Calculations on the (102) surface of In2Sn3S7 (space group P21/m) (ending in S over S and InSnS2) with DFT (r2SCAN) yield a surface energy σ of 0.20 J m⁻². Calculations on C12H14O16Zn3 (001) (space group P-1, No. 2) (outermost layer HO, subsurface O) with r2SCAN+rVV10 yield a surface energy σ of 0.45 J m⁻². Calculations on V2GaC MAX phase (10-11) (outermost layer half a layer of C, subsurface Ga) with DFT (r2SCAN) yield a surface energy σ of 2.42 J m⁻². With DFT (r2SCAN), we obtain for YPt2Si2 (100) (space group P4/nmm, No. 129) (outermost layer YPt2Si2, subsurface YPt2Si2) a surface energy σ of 1.40 J m⁻². Calculations on BaYPt2Zn2 (10-11) (space group P-3m1, No. 164) (outermost layer half a layer of Y, subsurface Pt) with DFT (r2SCAN) yield a surface energy σ of 1.02 J m⁻². With DFT (r2SCAN), we obtain for La2Zn17 (10-11) (space group R-3m, No. 166) (outermost layer half a layer of Zn, subsurface LaZn2) a surface energy σ of 1.18 J m⁻². With r2SCAN+rVV10, we obtain for the (001) surface of BaBi2O4 (space group C2/m) (ending in O over BaBi) a surface energy σ of 0.34 J m⁻². Calculations on the (010) surface of CaS3O10 (space group P21/c) (ending in O (out of SO) over O, O, S (out of SO) and SO) with DFT (r2SCAN) yield a surface energy σ of 0.25 J m⁻².